Crystal; Space group; Case; Functional; Remark; Result
otherwise H-passivated Si(001)-2×1 surface with rebonded SB steps; -; reaction NH3(g) → NH2* + H* (dissociative adsorption) at the two atoms of the upper terrace's last dimer (bare Si and bare Si), in-plane supercell area 4.73 nm²; r2SCAN+rVV10; not checked against measurements; "adsorption energy before reaction (negative if bound) -1.24 eV; reaction energy from separated reactants to product -2.33 eV"
amorphous SiO2 with a surface OH density of 4.1 nm⁻²; -; "N atom (in a molecule with no bond to the surface; bonded to 2 C and Si; accepting an H bond from O) of intact adsorbed SiH2(NEt2)2, surface concentration Γ = 0.69 nm⁻²"; HSE06 ΔSCF on r2SCAN+rVV10 geometries; "its lab check passed, but had no case like this; one small patch, and a learned potential made the glass; the surface is metastable, as it has a lower form"; N 1s BE (vs. E_vac of the adsorbate-free surface, one-point calibration to experiment) 403.92 eV
single In atom on free-standing ML 1H-MoSe2 with a pair of nearest-neighbour vacant Se columns; -; -; rev-vdW-DF2 on r2SCAN+rVV10 geometries; the same calculation in r2SCAN+rVV10 missed its lab check; "adsorption energy at the most stable site, relative to the isolated atom (positive = bound) 2.47 eV; energy at the penetration transition state, referenced to the free atom -1.78 eV; most favourable site energy, adatom on the perfect sheet taken as zero -1.41 eV; energy relative to an adatom on the pristine sheet at the transition state for passing through -0.71 eV"
ordered Hf0.5Zr0.5O2; Pc, monoclinic; H–O complex (H_i–O_i), ordered alloy, lowest-energy configuration for each charge state; hybrid DFT (HSE06); not checked against measurements; "transition level (+/−) above Ev 1.99 eV; pressure coefficient of ε(+1/-1) − EV 3 meV/GPa; ∂(E_CBM − ε(+1/-1))/∂P 8 meV/GPa"
NO surface species on an Al3Ta(110) slab with aluminum termination; -; -; optB88-vdW//rev-vdW-DF2; the same calculation in rev-vdW-DF2 missed its lab check; "surface binding energy of the adsorbate, Eb (negative if bound) -2.66 eV; formation energy E_f with respect to gaseous NH3, H2O and H2 1.44 eV"
reaction [Cr(H2O)6]³⁺ + C2H4NO2⁻ ⇌ [Cr(C2H4NO2)(H2O)4]²⁺ + 2 H2O in aqueous solution; -; ligand, in any protonation state: glycinate; PBE0-D3(BJ)/SMD//B3LYP-D4 with 12 explicit outer waters; "the same calculation in ωB97M-V/SMD missed its lab check; the method's mean absolute error on like measurements is 2.2 log units"; common logarithm of the equilibrium binding constant at 25 °C 11.8
α-Al2O3; R-3c; C on Al's site next to N on O's site, charge +1, spin 1/2, about C1 symmetry, nucleus: O with 3 Al at 1.80 to 1.93 Å, 2.49 Å from the atom with the most spin; hybrid DFT (HSE06); this charge is never the stable one; PAW-sphere p spin population of the atom 0.192 electrons
bare NiAl(110) surface; -; intact adsorbed AlMe2(OiPr), surface concentration Γ = 1.08 nm⁻²; r2SCAN on r2SCAN+rVV10 geometries; -; work function Φ of the adsorbate/substrate system 4.42 eV
interstitial O2 molecule in 1:4:1 amorphous In-Ga-Zn oxide (ratio In:Ga:Zn); -; charge -2, as a peroxide ion, with O bonded to Ga at 1.92 Å, In at 2.09 Å, and O bonded to Ga at 1.88 Å; DFT (r2SCAN); a learned potential made the glass; "bond distance R_O–O 1.456 angstrom; highest harmonic vibrational frequency of the defect atoms (host fixed) 950 1/cm; ⟨q_Bader⟩ of those O atoms -0.71 e"
molybdenum (Mo); Im-3m, cubic; Sb_Mo at the unstable stacking fault along the 1/2[1-11] slip path on (110); DFT (r2SCAN); -; "Bader charge on Sb at the site closest to the fault plane -0.50 e; nearest-neighbour distance of Sb at the site closest to the fault plane 2.779 angstrom; Bader charge on Sb in the bulk-like region far from the fault -0.51 e; dNN(Sb) far from the fault 2.793 angstrom; relaxation volume far from the fault 3.8 Å^3"
one Bi atom on free-standing monolayer 1H-MoSe2 with two neighbouring empty Se columns; -; -; HSE06+rVV10 on r2SCAN+rVV10 geometries; the same calculation in r2SCAN+rVV10 missed its lab check; "adsorption energy at the most stable site, relative to the isolated atom (positive = bound) 3.44 eV; energy at the penetration transition state, referenced to the free atom -2.12 eV; most favourable site energy, adatom on the perfect sheet taken as zero -3.05 eV; energy relative to an adatom on the pristine sheet at the transition state for passing through -1.73 eV"
gas-phase reaction Ru(chd)(CO)2 + Si(OOH)(OSiH3)3 → RuH(OOSi(OSiH3)3)(chd)(CO)2; -; "second reactant: a molecular model of a hydroperoxide; surface modeled: silica; chd: 1,3-cyclohexadiene"; ωB97X-D3(BJ); -; "Ru partial charge in the first reactant (Hirshfeld scheme) 0.30 e; internuclear distance of the reacting H–O bond in the second reactant 0.97 angstrom; Mayer bond order of the reacting H-O bond in the second reactant 0.96"
breaking of the Si-N bond by H2PO4⁻(aq) in SiN_x modeled as the cluster Si(NH2)2(OH)-NHSiH3; -; 1 M etchant, 3 more waters treated explicitly, associative channel; ωB97M-V/C-PCM//B3LYP-D4; "this method missed its lab check; ωB97M-V's Si-N barriers are far below those from measured etch rates"; "Gibbs free energy of activation ΔG‡ at 25 °C for the greatest climb from the reactants or any previously reached minimum 49.9 kJ/mol; log10(k_Eyring/s⁻¹) per bond at 25 °C with 1 mol/L etchant 4.0"
gas-phase ligand exchange between TaF5 and SiH2Cl2 to form TaHF4 and SiHCl2F; -; -; transition-state theory with Eckart tunneling on PBE0-D3(BJ)//ωB97X-D3(BJ); not checked against measurements; "log10 k at 100 °C (high-pressure limit, k in cm³ molecule⁻¹ s⁻¹) -23.7; log10 k at 200 °C (high-pressure limit, k in cm³ molecule⁻¹ s⁻¹) -21.8; log10 k at 300 °C (high-pressure limit, k in cm³ molecule⁻¹ s⁻¹) -20.6; log10 k at 400 °C (high-pressure limit, k in cm³ molecule⁻¹ s⁻¹) -19.7"
sulfur in-diffusion at the Al-terminated (001) surface of θ-CuAl2; -; 1.4 S atoms/nm², from its most stable site on the surface to that 2.15 to 5 Å deep; r2SCAN+rVV10 + harmonic transition-state theory on rescaled rev-vdW-DF2 geometries and vibrations; "not checked against measurements; rough, as the saddle is mainly a motion of other atoms"; "log₁₀(k/s⁻¹) at 200 °C -31.5; log₁₀(k/s⁻¹) at 300 °C -23.8; log₁₀(k/s⁻¹) at 400 °C -18.4"
gas-phase ion-pair formation e⁻ + GaH2(NMe3) → GaH(NMe3)⁺ + H⁻ + e⁻; -; -; ωB97M-V//ωB97X-D3(BJ); not checked against measurements; thermochemical threshold Eth(0 K) 7.89 eV
I in place of one Nb atom 0.7 Å below the Si-terminated NbSi2(10-12) surface; -; I relaxes off the site; rev-vdW-DF2; "this method missed its lab check on pure metals; a host atom moved far off its site; reference state: a host atom moved far off its site"; segregation energy relative to the equivalent site 4.1 Å below the surface (negative if this site is favored) -5.40 eV
ion-pair production in the gas phase (e + AlH(CF3) → Al(CF3)⁺ + H⁻ + e); -; -; CCSD(T)//ωB97X-D3(BJ); not checked against measurements; thermochemical threshold Eth(0 K) 9.91 eV
the aqueous half-reaction [Cr(OH)(H2O)5]²⁺ + H⁺ + e⁻ ⇌ [Cr(H2O)6]²⁺; -; -; ωB97M-V/C-PCM//B3LYP-D4 with no outer waters; the same calculation in ωB97M-V/SMD missed its lab check; standard reduction potential vs. SHE 0.44 V
wurtzite Al0.75Sc0.25N containing 8.33 at.% yttrium relative to total cations; -; (0001) film, -2% biaxial strain, one Al32Sc12Y4N48 SQS, single-domain; DFT (r2SCAN); not checked against measurements; "33 component of the piezoelectric stress tensor e 1.79 C/m²; 31 component of the piezoelectric stress tensor e -0.76 C/m²; 15 component of the piezoelectric stress tensor e -0.45 C/m²; effective piezoelectric stress coefficient e31,f of a clamped film -1.64 C/m²"
amorphous multicomponent oxide with In, Ga and Zn cations in a mole ratio of 5:1:3; -; O atom (bonded to 1 In, 1 Ga and 1 Zn at 1.77 to 2.09 Å), pristine structure from quench run 2; LAK on r2SCAN geometries; "such values missed their lab check; a learned potential made the glass"; NQCC C_Q for ¹⁷O 4.38 MHz
amorphous InGaZnO4; -; "H atom (neighbours Zn at 1.72 Å (which has 4 O), Ga at 1.77 Å (4 O); nearest O at 2.58 and 2.64 Å) at an O vacancy holding two H (charge +2; as one H on metal and a hydroxyl; the missing O was bonded to 2 Ga and 1 Zn; nearest metals Ga at 2.0 Å, Zn at 2.1 Å, Ga at 2.5 Å, Ga at 3.1 Å and In at 3.4 Å)"; DFT (r2SCAN); "such values missed their lab check, which had only other elements; a learned potential made the glass"; "C_Q (e²qQ/h) of ²H 0.073 MHz; ηQ 0.02"
reaction RuO(EtCp)* → Ru(EtCp)* + O* on Ru(0001); -; -; r2SCAN+rVV10//rev-vdW-DF2; this method puts whole depositions too far uphill; energy change of the surface reaction, each species adsorbed on its own -0.72 eV
the gas-phase reaction B(SH)3 → B(SH)2 + SH; -; -; ωB97M-V//PBE0-D3(BJ); not checked against measurements; "bond-breaking enthalpy at 298 K 426.4 kJ/mol; ΔrG (298 K, 1 bar) 378 kJ/mol; ΔrG (500 K, 1 bar) 345 kJ/mol; ΔrG (700 K, 1 bar) 313 kJ/mol"
one Cl atom on free-standing monolayer h-BN with a single B vacancy; -; where it lands; r2SCAN+rVV10; -; "highest harmonic wavenumber of the guest with the sheet frozen 416 1/cm; 2nd highest harmonic vibrational frequency of the guest (sheet fixed) 170 1/cm; harmonic wavenumber ν̃ of the 3rd highest guest mode (rigid sheet) 111 1/cm"
amorphous multicomponent oxide with In, Ga and Zn cations in a mole ratio of 1:3:2; -; "O atom (bonded to 1 Ga and 3 Zn; 3.02 Å from the defect) at an O vacancy (charge +2; the missing O was bonded to 1 In, 1 Ga and 2 Zn; nearest metals In at 2.4 Å, Zn at 2.5 Å, Zn at 2.8 Å, Ga at 3.0 Å and Ga at 3.3 Å)"; DFT (r2SCAN); "such values missed their lab check; a learned potential made the glass"; "NQCC C_Q for ¹⁷O 2.22 MHz; ηQ 0.74"
Lu2Au; Pnma, orthorhombic; r²SCAN meta-GGA geometry, axes labelled c, a, b from longest to shortest; r2SCAN + spin-orbit coupling + Boltzmann transport with a constant mean free path; not checked against measurements; "orbital contribution to the transverse MR ratio (3-axis avg., B·λ = 100 T·nm) 2.9 %; orbital contribution to the transverse MR ratio (3-axis avg., B·λ = 1000 T·nm) 69 %; three-axis-averaged longitudinal orbital magnetoresistance at Bλ = 100 T·nm 1.1 %; three-axis-averaged longitudinal orbital magnetoresistance at Bλ = 1000 T·nm 21 %"
F atom transfer from adsorbed SiF3CH3 to the Si-terminated Mo3Si(110) surface, leaving SiF2CH3*; -; -; rev-vdW-DF2; -; "transition-state Si–F bond length for the bond being broken 1.76 angstrom; imaginary frequency of the transition state (magnitude, rigid slab) 91 1/cm; net charge on the adsorbate at the saddle point (Bader partitioning) -0.32 e; ZPE(TS) − ZPE(reactant state) -0.03 eV"
Si(001)-(2×1):H surface, apart from the reacting sites; -; reaction F* + H* → HF(g) (recombinative desorption) at neighbouring atoms of two dimers in one row (Ge-F and Ge-H), in-plane supercell area 2.36 nm²; transition-state theory on HSE06-D3(BJ)//r2SCAN+rVV10 with a CCSD(T) cluster correction; "r2SCAN+rVV10 missed its lab check on barriers; a state with two lone dangling bonds may have a lower, spin-polarized form; the products lie above the transition state"; "log10 of k in 1/s for the activated step at a temperature of 400 °C -2.2; log10 of k in 1/s for the activated step at a temperature of 600 °C 1.3; log10 of k in 1/s for the activated step at a temperature of 800 °C 3.5; log10 of k in 1/s for the activated step at a temperature of 1000 °C 5.0"
oxygen vacancy (V_O) close to the interface between amorphous Al2O3 and amorphous In3GaZn2O8; -; distance to interface 1 = 3.9 Å, in a-In3GaZn2O8, nearest neighbors 1 × Ga, 2 × In, 1 × Zn; TASK; "one site in one model; a metastable level in HSE06; the glass itself may hold the carrier; not converged with the cell's size; a charge may be bound only by the small cell; the same calculation in HSE06 missed its lab check"; (+1/0) charge transition level above the a-In3GaZn2O8 VBM 1.40 eV
single gas-phase pair of neutral Cr and Au atoms; -; lowest electronic state obtained, classical binary collision, repulsive part of the potential only, energy in the centre-of-mass frame; scalar-relativistic ωB97M-V; not checked against measurements; "σm at 100 eV 4.39 Å²; σm at 300 eV 2.78 Å²; σm at 1000 eV 1.59 Å²; σm at 3000 eV 0.869 Å²"
reaction Ni(iPr-amd)2(g) + 2 SiH3N(CH3)2(g) → NiSi2(s) + 2 CH3CH(CH3)NC(CH3)NC(CH3)CH3(g) + 2 CH3NCH2(g) + 5 H2(g); -; iPr-amd: N,N'-diisopropylacetamidinate; r2SCAN+rVV10//rev-vdW-DF2; this method missed its lab check, putting depositions too far uphill; "electronic energy change of the reaction, ΔE 2.89 eV; reaction Gibbs energy at 200 °C with all gaseous species at partial pressures of 1 bar -1.87 eV; reaction Gibbs energy at 300 °C with all gaseous species at partial pressures of 1 bar -2.69 eV; reaction Gibbs energy at 400 °C with all gaseous species at partial pressures of 1 bar -3.52 eV"